First-principles data

GaMgPt2 [I4/mmm] was studied in GGA-PBEsol, where its bulk modulus equals 172 GPa.